Relaxed structures from a DFT study of interstitial N at the Si core of the 90° Shockley partial in SiC (F-43m)

They can include metastable forms and reference structures, such as a clean host or a free molecule. Learned potentials proposed many of the starting structures, and made any amorphous part.

The defect in the dipole's cell (C288NSi288, charge +2, net moment 1 μB), relaxed in r2SCAN:
577
Lattice="15.0888 -15.1411 0.0158 16.9147 15.1411 -0.0209 0 0 12.3218" pbc="T T T"
C 15.711 -12.926 0.014
Si 17.453 -12.278 0.018
C 12.055 -10.418 0.012
C 17.394 -10.394 0.012
Si 13.834 -9.78 0.011
Si 19.14 -9.73 0.008
C 8.443 -7.887 0.018
C 20.927 -5.376 0.004
Si 22.702 -4.782 0.02
Si 6.601 -4.714 0.013
C 22.755 -2.899 0.021
C 27.85 -2.918 0.007
C 6.534 -2.815 0.008
Si 2.884 -2.198 0.015
C 2.637 -0.307 0.039
Si 0.816 0.324 0.007
Si 6.072 0.437 0.048
C 27.27 2.155 0.006
C 5.861 2.29 -0.001
Si 29.044 2.826 -0.004
C 18.151 4.734 -0.003
C 23.548 4.679 0.028
C 12.856 4.755 -0.001
Si 25.351 5.324 0.005
Si 14.626 5.376 -0.003
Si 19.95 5.353 0.003
C 9.34 7.241 -0.004
C 14.633 7.252 0.003
C 19.966 7.252 0.001
Si 11.105 7.854 0.016
Si 16.401 7.887 -0.002
Si 21.756 7.88 0.007
C 11.083 9.713 0.045
C 16.367 9.774 -0.005
C 21.733 9.786 -0.002
Si 12.83 10.355 0.004
Si 18.131 10.408 -0.007
C 18.041 12.3 -0.013
Si 14.475 12.906 -0.017
Si 23.545 2.753 0.064
Si 24.526 -2.323 0.169
N 9.35 0.049 0.196
C 25.06 -0.501 0.605
C 26.594 -0.495 1.316
C 13.055 -12.937 1.549
C 20.026 -10.353 1.54
C 11.131 -7.892 1.548
C 16.491 -7.882 1.545
C 21.774 -7.873 1.539
Si 12.929 -7.259 1.546
Si 23.546 -7.287 1.548
Si 18.259 -7.244 1.545
C 12.966 -5.354 1.542
C 18.292 -5.365 1.54
Si 9.364 -4.684 1.518
Si 14.773 -4.732 1.54
Si 20.067 -4.748 1.543
C 20.15 -2.866 1.535
C 14.878 -2.838 1.538
C 9.396 -2.75 1.466
Si 21.927 -2.27 1.55
Si 11.314 -2.154 1.504
Si 16.699 -2.204 1.532
C 22.172 -0.381 1.485
C 11.689 -0.272 1.527
C 16.935 -0.318 1.517
Si 13.481 0.338 1.535
Si 18.764 0.313 1.492
Si 30.178 0.311 1.513
C 3.26 2.235 1.542
C 13.635 2.222 1.532
C 18.957 2.2 1.523
C 8.387 2.363 1.53
Si 20.795 2.803 1.53
Si 4.965 2.93 1.537
Si 10.2 2.927 1.524
Si 15.423 2.853 1.532
C 15.49 4.737 1.537
C 20.844 4.708 1.541
C 26.244 4.662 1.54
C 10.206 4.774 1.534
Si 6.689 5.419 1.516
Si 11.984 5.376 1.539
Si 17.274 5.369 1.537
C 22.666 7.247 1.55
C 17.29 7.26 1.539
Si 13.747 7.871 1.544
Si 19.072 7.89 1.54
C 13.715 9.747 1.547
C 19.046 9.789 1.536
Si 15.465 10.394 1.536
Si 20.825 10.427 1.537
C 15.377 12.28 1.524
Si 17.115 12.929 1.526
C 16.9 14.821 1.522
Si 14.812 -12.295 1.554
C 14.738 -10.406 1.551
Si 11.131 -9.81 1.553
Si 16.502 -9.768 1.551
Si 7.543 -7.245 1.56
C 23.544 -5.443 1.556
C 7.548 -5.309 1.55
Si 25.294 -4.836 1.623
C 3.839 -2.808 1.559
Si 26.969 -2.33 1.554
Si 5.625 -2.155 1.569
C 5.376 -0.25 1.617
Si 3.481 0.355 1.569
Si 8.521 0.57 1.551
Si 26.27 2.723 1.552
Si 22.653 5.322 1.567
C 11.984 7.236 1.553
C 25.266 -2.995 1.713
C 24.384 2.105 1.655
Si 23.922 0.231 1.867
Si 8.582 -2.149 3.047
C 9.081 -0.296 3.041
C 29.284 -0.338 3.012
Si 21.343 0.269 3.015
Si 27.404 0.262 2.963
C 15.716 -12.926 3.094
Si 17.457 -12.28 3.101
C 12.051 -10.426 3.09
C 17.394 -10.399 3.092
Si 13.832 -9.784 3.089
Si 19.141 -9.746 3.089
C 8.442 -7.89 3.097
C 13.824 -7.889 3.085
C 19.13 -7.88 3.085
Si 15.606 -7.256 3.084
Si 20.892 -7.263 3.082
Si 10.237 -7.244 3.086
C 15.646 -5.366 3.079
C 20.904 -5.411 3.083
C 10.258 -5.313 3.075
Si 22.671 -4.841 3.089
Si 6.651 -4.658 3.097
Si 12.08 -4.71 3.078
Si 17.432 -4.733 3.079
C 22.678 -3.018 3.086
C 27.853 -2.904 3.101
C 12.155 -2.802 3.074
C 17.535 -2.846 3.073
C 6.649 -2.676 3.1
Si 2.875 -2.2 3.093
Si 14.022 -2.198 3.075
Si 19.328 -2.221 3.072
C 2.646 -0.305 3.095
C 14.277 -0.311 3.083
C 19.546 -0.334 3.05
Si 0.827 0.325 3.075
Si 16.102 0.325 3.068
Si 10.879 0.36 3.067
C 11.003 2.238 3.063
C 16.277 2.211 3.069
C 21.657 2.156 3.093
C 27.245 2.16 3.065
C 5.806 2.366 3.09
Si 18.086 2.842 3.067
Si 29.032 2.816 3.062
Si 12.79 2.862 3.068
Si 7.538 3.007 3.074
C 12.84 4.735 3.079
C 18.155 4.735 3.074
C 23.545 4.678 3.128
C 7.567 4.834 3.064
Si 25.352 5.32 3.087
Si 9.338 5.408 3.074
Si 14.618 5.366 3.077
Si 19.956 5.355 3.08
C 14.628 7.244 3.082
C 9.339 7.254 3.08
C 19.976 7.263 3.079
Si 11.108 7.85 3.099
Si 16.397 7.883 3.079
Si 21.771 7.897 3.085
C 11.093 9.699 3.127
C 16.363 9.77 3.076
C 21.764 9.826 3.078
Si 12.83 10.358 3.093
Si 18.127 10.405 3.074
C 18.035 12.297 3.067
Si 14.469 12.915 3.056
Si 6.004 0.525 3.233
Si 23.534 2.754 3.185
Si 24.36 -2.347 3.265
C 23.847 -0.514 3.729
Si 8.096 0.535 4.35
C 22.307 -0.501 4.401
C 26.738 -0.382 4.548
C 13.039 -12.941 4.624
Si 14.804 -12.3 4.631
C 14.734 -10.411 4.63
C 20.023 -10.352 4.641
Si 11.15 -9.789 4.631
Si 16.498 -9.771 4.631
C 11.141 -7.88 4.624
C 16.488 -7.886 4.625
C 21.774 -7.865 4.628
Si 12.935 -7.254 4.622
Si 23.546 -7.276 4.637
Si 7.544 -7.245 4.638
Si 18.255 -7.248 4.624
C 12.971 -5.353 4.614
C 18.287 -5.372 4.62
C 23.546 -5.426 4.642
C 7.551 -5.309 4.636
Si 20.061 -4.761 4.621
Si 9.367 -4.687 4.629
Si 14.776 -4.733 4.617
C 20.137 -2.89 4.616
C 3.816 -2.83 4.628
C 9.405 -2.751 4.631
C 14.882 -2.841 4.611
Si 21.91 -2.327 4.608
Si 26.964 -2.273 4.631
Si 5.582 -2.159 4.636
Si 11.298 -2.176 4.636
Si 16.699 -2.205 4.611
C 16.93 -0.318 4.607
Si 13.458 0.343 4.624
Si 18.742 0.316 4.594
Si 30.155 0.308 4.571
C 3.249 2.232 4.633
C 13.628 2.221 4.612
C 18.945 2.205 4.611
C 8.423 2.34 4.58
Si 20.776 2.818 4.617
Si 26.34 2.802 4.638
Si 4.959 2.928 4.639
Si 10.183 2.92 4.595
Si 15.425 2.851 4.609
C 15.489 4.735 4.616
C 20.837 4.719 4.625
C 26.28 4.707 4.622
C 10.21 4.772 4.609
Si 22.647 5.335 4.648
Si 6.686 5.427 4.612
Si 11.982 5.377 4.621
Si 17.275 5.366 4.615
C 11.986 7.236 4.636
C 17.289 7.255 4.618
C 22.664 7.255 4.631
Si 13.749 7.869 4.624
Si 19.07 7.884 4.619
C 13.719 9.741 4.626
C 19.04 9.78 4.614
Si 15.465 10.396 4.615
Si 20.817 10.416 4.616
C 15.375 12.285 4.603
Si 17.114 12.93 4.604
C 16.897 14.823 4.586
Si 25.304 -4.824 4.682
C 25.281 -2.974 4.738
C 5.193 -0.283 4.7
C 11.579 -0.281 4.66
Si 3.422 0.343 4.658
C 24.558 2.139 4.74
Si 24.991 0.257 4.953
C 7.862 -0.286 6.035
Si 21.517 0.26 6.043
C 12.194 -2.83 6.148
Si 8.335 -2.168 6.114
Si 19.339 -2.218 6.147
C 14.288 -0.317 6.146
C 19.634 -0.337 6.094
C 29.369 -0.341 6.129
Si 16.1 0.325 6.141
Si 27.571 0.261 6.082
C 21.689 2.157 6.134
C 11.047 2.336 6.148
Si 18.081 2.844 6.15
Si 7.574 2.959 6.127
C 7.573 4.803 6.142
Si 9.34 5.398 6.15
C 18.036 12.297 6.148
Si 14.475 12.906 6.144
C 15.706 -12.927 6.175
Si 17.446 -12.278 6.18
C 12.055 -10.42 6.172
C 17.391 -10.394 6.173
Si 13.835 -9.781 6.171
Si 19.137 -9.729 6.17
C 8.444 -7.888 6.179
C 13.824 -7.886 6.165
C 19.134 -7.861 6.166
Si 10.243 -7.255 6.165
Si 15.607 -7.255 6.165
Si 20.901 -7.24 6.166
C 15.645 -5.364 6.159
C 20.927 -5.373 6.167
C 10.275 -5.339 6.153
Si 22.702 -4.781 6.181
Si 6.603 -4.706 6.175
Si 12.093 -4.729 6.156
Si 17.433 -4.732 6.159
C 22.755 -2.898 6.182
C 27.85 -2.917 6.168
C 6.535 -2.802 6.172
C 17.539 -2.843 6.152
Si 2.877 -2.2 6.177
Si 14.037 -2.206 6.151
C 2.621 -0.31 6.196
Si 0.809 0.323 6.167
Si 6.033 0.385 6.21
Si 10.972 0.506 6.228
C 16.273 2.212 6.151
C 27.27 2.155 6.167
C 5.867 2.268 6.162
Si 23.545 2.753 6.225
Si 29.044 2.825 6.156
Si 12.825 2.902 6.152
C 18.151 4.734 6.158
C 23.549 4.679 6.189
C 12.857 4.76 6.161
Si 25.352 5.323 6.166
Si 14.629 5.378 6.159
Si 19.95 5.353 6.163
C 9.339 7.245 6.158
C 14.634 7.253 6.164
C 19.967 7.253 6.162
Si 11.105 7.856 6.178
Si 16.401 7.887 6.159
Si 21.757 7.882 6.168
C 11.084 9.715 6.206
C 16.365 9.773 6.156
C 21.735 9.789 6.159
Si 12.83 10.356 6.165
Si 18.129 10.406 6.155
Si 24.527 -2.323 6.33
C 25.06 -0.501 6.766
Si 8.756 0.526 7.415
C 26.595 -0.495 7.477
C 9.415 -2.749 7.616
C 22.173 -0.381 7.646
Si 18.768 0.313 7.65
C 13.054 -12.938 7.711
Si 14.811 -12.296 7.716
C 14.737 -10.407 7.712
C 20.024 -10.355 7.698
Si 11.131 -9.812 7.714
Si 16.5 -9.768 7.712
C 11.132 -7.895 7.708
C 16.49 -7.882 7.707
C 21.773 -7.873 7.702
Si 12.931 -7.262 7.706
Si 23.545 -7.286 7.711
Si 7.545 -7.243 7.721
Si 18.257 -7.243 7.706
C 12.97 -5.359 7.7
C 18.291 -5.364 7.702
C 23.543 -5.443 7.718
C 7.553 -5.304 7.709
Si 9.37 -4.685 7.672
Si 14.775 -4.735 7.699
Si 20.066 -4.746 7.705
C 20.15 -2.865 7.696
C 3.831 -2.816 7.72
C 14.883 -2.841 7.694
Si 21.927 -2.27 7.711
Si 26.969 -2.33 7.715
Si 5.61 -2.154 7.734
Si 11.329 -2.179 7.67
Si 16.702 -2.205 7.69
C 11.712 -0.301 7.706
C 16.942 -0.318 7.672
Si 3.464 0.348 7.728
Si 13.505 0.34 7.691
Si 30.178 0.31 7.676
C 3.254 2.232 7.7
C 13.638 2.222 7.691
C 18.959 2.2 7.683
C 8.439 2.325 7.651
Si 26.27 2.722 7.713
Si 20.796 2.804 7.691
Si 4.963 2.924 7.688
Si 15.428 2.855 7.693
Si 10.199 2.953 7.696
C 15.491 4.737 7.698
C 20.845 4.709 7.702
C 26.244 4.661 7.7
C 10.214 4.793 7.698
Si 22.654 5.324 7.728
Si 6.687 5.419 7.678
Si 11.988 5.385 7.703
Si 17.276 5.37 7.698
C 11.987 7.242 7.715
C 22.668 7.249 7.71
C 17.29 7.259 7.7
Si 13.749 7.874 7.706
Si 19.072 7.889 7.701
C 13.716 9.749 7.708
C 19.044 9.786 7.697
Si 15.465 10.395 7.697
Si 20.822 10.425 7.698
C 15.377 12.28 7.686
Si 17.114 12.929 7.688
C 16.901 14.821 7.687
Si 25.294 -4.836 7.785
C 5.319 -0.262 7.776
C 24.385 2.105 7.816
C 25.266 -2.995 7.875
Si 23.922 0.231 8.028
C 9.133 -0.292 9.068
Si 27.405 0.262 9.125
Si 19.141 -9.747 9.247
C 13.823 -7.889 9.247
C 19.129 -7.88 9.246
Si 15.606 -7.256 9.246
Si 20.892 -7.264 9.244
Si 10.239 -7.247 9.244
C 15.645 -5.365 9.241
C 20.903 -5.411 9.245
C 10.263 -5.318 9.229
Si 12.086 -4.719 9.237
Si 17.431 -4.732 9.241
C 22.678 -3.018 9.247
C 12.171 -2.815 9.231
C 17.535 -2.845 9.234
Si 14.032 -2.201 9.232
Si 19.328 -2.22 9.234
Si 8.607 -2.132 9.191
C 14.303 -0.314 9.233
C 19.546 -0.333 9.211
C 29.285 -0.338 9.175
Si 0.83 0.324 9.243
Si 16.116 0.326 9.223
Si 21.343 0.269 9.176
Si 10.896 0.354 9.238
C 11.014 2.236 9.218
C 16.282 2.212 9.229
C 27.245 2.16 9.226
C 5.807 2.366 9.236
Si 18.089 2.843 9.228
Si 29.032 2.815 9.224
Si 12.794 2.861 9.233
Si 7.556 2.975 9.196
C 12.844 4.735 9.24
C 18.157 4.736 9.235
C 7.574 4.814 9.212
Si 25.352 5.32 9.248
Si 9.34 5.407 9.236
Si 14.62 5.366 9.239
Si 19.957 5.357 9.241
C 14.629 7.244 9.243
C 9.338 7.254 9.242
C 19.977 7.264 9.24
Si 16.398 7.883 9.24
Si 21.772 7.899 9.247
C 16.364 9.771 9.237
C 21.767 9.828 9.238
Si 18.128 10.406 9.235
C 18.035 12.297 9.229
Si 14.469 12.915 9.218
C 15.716 -12.927 9.256
Si 17.458 -12.281 9.261
C 12.051 -10.426 9.252
C 17.393 -10.4 9.253
Si 13.832 -9.785 9.251
C 8.443 -7.89 9.257
Si 22.67 -4.842 9.251
Si 6.656 -4.652 9.256
C 27.853 -2.904 9.263
C 6.658 -2.67 9.255
Si 2.875 -2.201 9.255
C 2.65 -0.306 9.268
Si 5.985 0.518 9.342
C 21.657 2.156 9.254
Si 23.534 2.754 9.345
C 23.546 4.678 9.289
Si 11.108 7.85 9.261
C 11.093 9.699 9.288
Si 12.83 10.359 9.254
Si 24.359 -2.347 9.427
C 23.846 -0.514 9.891
Si 8.069 0.531 10.302
C 22.306 -0.501 10.562
C 26.738 -0.382 10.709
Si 30.156 0.308 10.734
C 8.418 2.311 10.721
C 13.04 -12.941 10.786
Si 14.806 -12.3 10.793
C 14.734 -10.41 10.792
C 20.026 -10.351 10.798
Si 11.149 -9.788 10.792
Si 16.499 -9.771 10.792
C 11.141 -7.878 10.786
C 16.487 -7.885 10.787
C 21.777 -7.873 10.785
Si 12.935 -7.253 10.785
Si 23.547 -7.278 10.798
Si 7.545 -7.244 10.798
Si 18.255 -7.248 10.785
C 12.971 -5.353 10.778
C 18.286 -5.371 10.782
C 23.546 -5.427 10.804
C 7.555 -5.308 10.794
Si 20.06 -4.761 10.782
Si 25.303 -4.825 10.843
Si 9.376 -4.69 10.78
Si 14.775 -4.732 10.779
C 20.136 -2.889 10.778
C 3.824 -2.824 10.788
C 9.427 -2.76 10.771
C 14.882 -2.839 10.774
Si 21.909 -2.327 10.769
Si 26.963 -2.273 10.792
Si 5.596 -2.158 10.796
Si 11.322 -2.173 10.789
Si 16.699 -2.203 10.774
C 11.668 -0.289 10.778
C 16.931 -0.317 10.77
Si 3.445 0.343 10.826
Si 13.484 0.336 10.772
Si 18.742 0.318 10.756
C 3.256 2.232 10.792
C 13.636 2.219 10.772
C 18.945 2.206 10.773
Si 20.776 2.819 10.779
Si 26.34 2.802 10.799
Si 4.962 2.932 10.785
Si 10.183 2.9 10.754
Si 15.426 2.851 10.771
C 15.491 4.735 10.777
C 20.838 4.719 10.786
C 26.28 4.707 10.783
C 10.209 4.761 10.767
Si 22.647 5.335 10.809
Si 6.691 5.416 10.763
Si 11.981 5.372 10.782
Si 17.276 5.367 10.777
C 11.985 7.233 10.796
C 17.29 7.256 10.779
C 22.665 7.256 10.792
Si 13.748 7.868 10.785
Si 19.072 7.886 10.78
C 13.719 9.74 10.787
C 19.043 9.783 10.775
Si 15.465 10.396 10.776
Si 20.82 10.419 10.776
C 15.376 12.285 10.764
Si 17.115 12.93 10.766
C 16.898 14.823 10.751
C 25.281 -2.975 10.899
C 5.24 -0.273 10.873
C 24.558 2.139 10.901
Si 24.991 0.257 11.114
C 8.017 -0.355 12.005
Si 8.345 -2.222 12.248
Si 21.515 0.26 12.205
Si 27.57 0.261 12.243
C 13.823 -7.884 12.328
C 19.135 -7.862 12.326
Si 10.242 -7.251 12.328
Si 15.606 -7.254 12.327
Si 20.903 -7.244 12.324
C 15.644 -5.362 12.322
C 10.272 -5.335 12.316
Si 12.09 -4.722 12.32
Si 17.432 -4.731 12.321
C 12.193 -2.824 12.313
C 17.537 -2.842 12.315
Si 14.036 -2.2 12.315
Si 19.338 -2.218 12.309
C 14.292 -0.313 12.314
C 19.631 -0.336 12.257
C 29.367 -0.341 12.29
Si 16.096 0.325 12.307
Si 10.976 0.459 12.298
C 16.274 2.212 12.313
C 21.689 2.157 12.296
C 11.048 2.305 12.303
Si 18.08 2.844 12.311
Si 12.815 2.893 12.312
Si 7.572 2.953 12.269
C 7.577 4.796 12.297
Si 9.342 5.392 12.306
